Calculated properties

| Compound | Symmetry | Case | Theory | Remark | Result |
|---|---|---|---|---|---|
| α-quartz silica | P3221, #154 | selenium substitutional on oxygen (Se_O), net magnetization 1 μB (q = -1), 0 μB (q = -2), metastable geometry for q = -2 | DD-r2SCAN | one charge is never the lowest (negative U); it has rearranged away from the named sites; such values missed their lab check | vertical photoionization energy (electron release from charge -2) 4.33 eV; vertical emission energy if radiative (hole capture at charge -2) 6.25 eV |
| Sr–Pd pair (neutral atoms, isolated) | - | ΔE = E_pair − ΣE_atom, lowest electronic state identified | scalar-relativistic LDA | not checked against measurements | interaction energy (0.7 Å apart) 858.9 eV; interaction energy (0.8 Å apart) 520.0 eV; interaction energy (0.9 Å apart) 311.7 eV; interaction energy (1 Å apart) 188.4 eV; interaction energy (1.1 Å apart) 115.6 eV; interaction energy (1.2 Å apart) 71.51 eV |
| amorphous In-Ga-Zn oxide (In:Ga:Zn = 4:1:1) | - | O atom (bonded to 2 In and 2 Zn at 1.97 to 2.14 Å), defect-free, quenched sample 3 | LAK on r2SCAN geometries | such values missed their lab check; a learned potential made the glass | quadrupole coupling C_Q of ¹⁷O -1.26 MHz |
| gaseous Te(SH) | - | name: (sulfanyl)tellurium | ωB97M-V//ωB97X-D3(BJ) | - | Te 5p share of the extra electron's orbital in the relaxed anion 86 %; S 3p share of the extra electron's orbital in the relaxed anion 13 %; root-mean-square radius of the extra electron's orbital in the relaxed anion 1.9 Å |
| a free-standing (011) film of 8 cation layers cut from monoclinic (P21/c) HfO2 | - | 1×2 cell, bare | one-shot HSE06 on r2SCAN+rVV10 orbitals and geometries | not checked against measurements; the k-mesh can miss a band edge | ionisation energy (mean of both faces) 7.11 eV; electron affinity (mean of both faces) 1.60 eV; calculated band gap (counting any surface states) 5.50 eV |
| the gas-phase reaction AuCl(OH2) → AuCl + H2O | - | - | a collision-limit estimate on CCSD(T)//PBE0-D3(BJ) | not checked against measurements | log10 of an upper bound on the high-pressure rate constant in s⁻¹ (200 °C) 4.4; log10 of an upper bound on the high-pressure rate constant in s⁻¹ (300 °C) 6.5; log10 of an upper bound on the high-pressure rate constant in s⁻¹ (400 °C) 8.0 |
| amorphous indium zinc oxide with an atomic In:Zn ratio of 1:2 | - | In atom (neighbours O at 2.08, 2.08, 2.13, 2.13 and 2.18 Å; nearest metal Zn at 2.98 Å; 3.24 Å from the defect) at interstitial H (charge 0; as H on metal; nearest metals Zn at 1.8 Å, Zn at 1.8 Å, Zn at 1.9 Å, Zn at 2.8 Å and In at 3.2 Å) | LAK on r2SCAN geometries | a learned potential made the glass; the isotropic part lacks core polarization; this form is never the stable one in HSE06 | isotropic ¹¹⁵In hyperfine coupling -40.0 MHz; principal ¹¹⁵In hyperfine value (smallest in size) -39.6 MHz; principal ¹¹⁵In hyperfine value (middle in size) -40.0 MHz; principal ¹¹⁵In hyperfine value (largest in size) -40.4 MHz |
| bare (0001) face of ruthenium | - | reaction MoCl5 → MoCl4* + Cl* at a full inhibitor layer of butanal (bound by butanal → C4H7O* + ½ H2; 3.8 per nm²), less one molecule per cell,, surface cell area 1.57 nm² | optB88-vdW//r2SCAN+rVV10 | not checked against measurements; from a constrained structure, not a true saddle; the inhibitors move aside, over an unknown barrier | transition-state energy (relative to the separated reactants) -3.54 eV; activation barrier (from the adsorbed state) 0.18 eV; shift of the transition-state energy by the inhibitor (inhibited less uninhibited surface, each at its best site) 1.41 eV |
| otherwise clean Si(001)-2×1, with one As atom just under the site | - | reaction H* + H* → H2(g) (recombinative desorption) at neighbouring atoms of two dimers in one row (Si-H and Si-H), 2.36 nm² cell | HSE06-D3(BJ)//r2SCAN+rVV10 | not checked against measurements; a bare dimer is flat rather than buckled in some state; includes a rearrangement after desorption; its electronic state is in doubt | desorption energy of the gaseous product -0.21 eV |
| Co_3 supported on Si(100)(2×1)-H, two H per dimer (one on each dimer atom) | - | lowest-energy isomer located, incl. any surface reaction | r2SCAN+rVV10 | an atom lies within the surface; it reacts with the surface, and a lower structure may well be missing | shortest Co-Co distance within the cluster 2.66 Å; shortest distance to a surface Si atom 2.19 Å; net Bader charge on the cluster -0.88 e; net Hirshfeld spin moment on the cluster 2.9 μB; adhesion energy against the free cluster frozen in this shape (positive if bound) 8.13 eV |
| bulk Si (Fd-3m) containing Pb_Si defects at a site fraction of 1.56% (7.7×10²⁰ cm⁻³) | - | periodic charge-neutral doping, pristine r2SCAN lattice constants, SOC not included | r²SCAN | not checked against measurements | calculated band gap of the undoped host 0.779 eV; calculated gap between the doped cell's filled and empty bands (at the sampled k-points) 0.707 eV |
| silicon carbide | P63mc, #186 | interstitial carbon at the basal 90° Shockley partial with an silicon core, 4H polytype, Burgers vector 1/3⟨1-100⟩, line along ⟨11-20⟩, glide plane (0001), core structure: glide set, with the double-period reconstruction, one defect per 12.3 Å of line | r²SCAN | this method missed its lab check in Si; the core shifts or is rebuilt, so it depends on the defects' spacing | binding energy to the dislocation (positive if they attract, Fermi level 0.48 eV above the valence band) 3.60 eV; binding energy to the dislocation (positive if they attract, Fermi level 2.4 eV above the valence band) 4.13 eV |
| gas-phase dissociation ZnCl2(NHMe2) → ZnCl(NHMe2) + Cl | - | - | B2GP-PLYP-D3(BJ)//ωB97X-D3(BJ) | not checked against measurements | bond dissociation energy at 0 K 4.63 eV |
| the reaction AlH3Br* → AlH2Br* + H* on Al/Sc-terminated Al3Sc(111) | - | - | RPBE//rev-vdW-DF2 | this method puts whole depositions too far uphill | reaction energy (each species adsorbed separately) -0.40 eV |
| gas-phase dissociation Hf(tBu)(OMe)3⁺ → Hf(tBu)(OMe)2⁺ + OCH3 | - | - | ωB97M-V//ωB97X-D3(BJ) | not checked against measurements | dissociation energy at 0 K 3.82 eV |
| clean C54-TiSi2(001) slab | - | F atom (in C4F5; bonded to C; F-C 1.33 Å) of reacted octafluorocyclobutane (split into F (on Ti), C4F5 (on Ti) and 2 × F (on Si and Ti)), adsorption density 0.64 nm⁻² | r2SCAN ΔSCF on r2SCAN+rVV10 geometries | its lab check passed, but had no case like this; the thin slab distorts; the surface is metastable, as it has a lower form; other products may be lower | core-level F 1s binding energy (from the Fermi level, calibrated to one measured line) 687.11 eV |
| Ga2O3 in the amorphous phase | - | O atom (bonded to 3 Ga; 2.66 Å from the defect) at interstitial H (charge -1; as a hydroxyl; nearest metals Ga at 2.4 Å, Ga at 2.4 Å, Ga at 2.5 Å, Ga at 2.8 Å and Ga at 3.2 Å) | r²SCAN | such values missed their lab check; a learned potential made the glass; metals trap two of the electrons, and in HSE06 such forms are almost never as stable as charge +1; includes a lasting rearrangement of the glass | quadrupole coupling C_Q of ¹⁷O 6.31 MHz; field-gradient asymmetry η 0.19 |
| Cu | Fm-3m | randomly placed interstitial N atoms, 2.9 per 100 lattice sites | LDA on PBEsol geometries | - | density of states at the Fermi level 0.30 states/(eV atom) |
| rutile TiO2 with 2 Al for Ti and 1 O vacancy in 8 formula units | - | lowest arrangement found, (101) film clamped to the lattice of RuO2, space group P1, the ideal rutile cell's axes | GGA-PBEsol | the same calculation in PBEsol on the r2SCAN+rVV10 structure missed its lab check | optical permittivity along a 5.62; optical permittivity along b 5.51; optical permittivity along c 6.49 |
| H interstitial near the Si(001) interface with Si4O5N2 | - | 2.4 Å into the Si from interface 1, bonded to 2 Si at charge +1, bonded to 1 Si at charge -1, Fermi level at the VBM of Si, against H2 molecules | HSE | one site in one model; not checked against measurements | formation energy (charge 0) 1.64 eV |
| amorphous indium zinc oxide with an atomic In:Zn ratio of 2:1 | - | O atom (bonded to 3 In and 1 Zn; 2.67 Å from the defect) at an O vacancy (charge +2; the missing O was bonded to 3 In and 1 Zn; nearest metals Zn at 1.9 Å, In at 2.1 Å, In at 2.4 Å, In at 2.9 Å and In at 3.3 Å) | LAK on r2SCAN geometries | such values missed their lab check; a learned potential made the glass; includes a lasting rearrangement of the glass | quadrupole coupling C_Q of ¹⁷O -1.85 MHz |
| gas-phase reaction TaCl4(StBu) → TaCl4(SH) + Me2C=CH2 | - | - | ωB97M(2)//PBE0-D3(BJ) | not checked against measurements | reaction enthalpy at 298 K 76.4 kJ/mol |
| SiCl2SiCl3* fragmentation step giving SiCl3* + SiCl2* on a NiSi(111) slab with an Ni/Si mixed termination | - | - | RPBE//rev-vdW-DF2 | not checked against measurements | reaction energy (each species adsorbed separately) -0.76 eV |
| thermal atomic layer deposition of iridium on the Ir(211) surface from IrCp(C2H4)2 followed by H2 | - | doses: 10 Pa for 2 s then 100 Pa for 10 s, with 5 s purges | a mean-field microkinetic model on rev-vdW-DF2 (worse than guessing on published processes) | this model missed its lab check; every site acts as a step edge in the model; the precursor already loosens a ligand as it lands; the model has no sink for the precursor's carbon, so any that stays limits growth; no sign that the precursor is stable; the precursor may go on decomposing, so the real window may end far lower; the film may be impure; by-products leave only because the model's crowding weakens their binding; the window has gaps | highest temperature of the ALD window (scanned from 50 to 400 °C) 400 °C |
| amorphous Si2N2O with 1.7 NH2, 3.4 OH and 3.4 NH per nm² | - | recoil ejection of OH from the surface, kick along the outward normal to the group OH as a whole, which has 1 O-Si bond to the surface and whose O lies 1.02 Å below the highest atom, 1.18 nm² cell at 0 K | HSE06 on r2SCAN geometries | not checked against measurements; a learned potential made the glass | frozen-atom removal energy (to take neutral OH far away with every atom frozen) 5.93 eV |
| polar orthorhombic (Pca21) ZrO2 with Ge on 6.25% of the cation sites | - | (111) film at 0% biaxial strain, one quasi-random Zr30Ge2O64 cell, uniform polarization reversal through the tetragonal structure | r2SCAN+rVV10 | - | volume per cation site (at the transition state) 33.98 Å³; calculated band gap (at the transition state) 4.46 eV |
| Ni(CH2CHCH2)Cp + AlH(CH3)2 → NiHCp + Al(CH2CHCH2)(CH3)2 (ligand exchange, gas phase) | - | - | ωB97X-D3(BJ) | - | reaction entropy at 298 K and 1 bar 34.1 J/(mol K); zero-point contribution to the reaction enthalpy -3.5 kJ/mol |
| amorphous indium gallium zinc oxide with an atomic ratio of In:Ga:Zn = 10:1:1 | - | O atom (of a hydroxyl; neighbours In at 2.24 Å (which has 5 O), In at 2.29 Å (6 O), In at 2.34 Å (6 O); H at 0.974 Å; 0.97 Å from the defect) at interstitial H (charge +1; as a hydroxyl; nearest metals In at 2.6 Å, In at 2.7 Å, In at 2.8 Å, Ga at 3.0 Å and In at 3.2 Å), spectrum broadened by 1 eV, photon energies calibrated using the experimental ZnO peak | r2SCAN with half a core hole | such values missed their lab check; a learned potential made the glass | onset of the O K-edge absorption (where the cross-section reaches 0.25 Mb) 533.74 eV; centroid of the O K-edge absorption (over 528 to 548 eV) 539.47 eV; peak energy of the O K-edge absorption (1st of 2 peaks) 536.5 eV; peak energy of the O K-edge absorption (2nd of 2 peaks) 541.4 eV |
| perovskite CaTiO3:Al,Ta (1 Al_Ti + 1 Ta_Ti per 8 f.u.) | - | lowest-energy configuration found, relaxed to zero stress, space group P-1 | r2SCAN+rVV10 | not checked against measurements | mean bond length of Ca 2.472 Å; shortest bond of Ca 2.322 Å; effective coordination number of Ca 7.8; largest displacement of Ca from its ideal site 0.30 Å; mean bond length of Ti 1.952 Å; shortest bond of Ti 1.934 Å |
| Mo(110) surface with a 1/2 ML (2×1) oxygen overlayer in threefold sites | - | surface Mo atom (bonded to H, O and 10 Mo; 1.1 Å below the adsorbate-free surface's top heavy atom) beside the adsorbed product of the step H2O → OH* + H* (H2O dissociates at a bond to H), adsorption density 0.89 nm⁻² | r2SCAN ΔSCF on r2SCAN+rVV10 geometries | the product may have lower forms | core-level Mo 3d5/2 binding energy (from the Fermi level, calibrated to one measured line) 228.12 eV; core-level Mo 3d5/2 binding-energy shift (relative to the substrate's own line) 0.23 eV; initial-state part of the Mo 3d5/2 shift (relative to the substrate's own line) 0.29 eV; final-state (screening) part of the Mo 3d5/2 shift (relative to the substrate's own line) -0.06 eV |
| amorphous TiO2 surface bearing 4.1 OH groups per nm² | - | reaction [C5H5N]H* + Ru(EtCp)2 → [C5H5N]Ru(EtCp)* + EtCpH (Ru(EtCp)2 = bis(ethylcyclopentadienyl)ruthenium) at a full inhibitor layer of pyridine (bound by pyridine + H* → C5H6N*; 1.4 per nm²), cell footprint 1.46 nm², gas pressure set to 10 Pa | transition-state theory on r2SCAN+rVV10 | not checked against measurements; one patch of a glass that a learned potential made; the reference layer relaxed to a lower form; with estimated vibrations | log10 of the prefactor of the reaction from the adsorbed state in s⁻¹ (250 °C) 12.7; log10 of the rate constant of the reaction from the adsorbed state in s⁻¹ (250 °C) -11.9 |
| clean germanium (001) surface with a 2×1 reconstruction | - | reaction BH3(g) → BH2* + H* (dissociative adsorption; BH2 goes to the Ge atom and H to the Sn atom) at neighbouring atoms of two dimers in one row (bare Ge and bare Sn), 2.56 nm² supercell | transition-state theory on r2SCAN+rVV10 | this method missed its lab check on barriers; a higher saddle may lie on the way | log10 of the rate of crossing the barrier in s⁻¹ (from the gas at 1 Torr, per free site, 500 °C) 5.0; log10 of the rate constant of crossing the barrier in s⁻¹ (from the adsorbed state, 300 °C) 4.3; log10 of the rate constant of crossing the barrier in s⁻¹ (from the adsorbed state, 400 °C) 5.6; log10 of the rate constant of crossing the barrier in s⁻¹ (from the adsorbed state, 500 °C) 6.6 |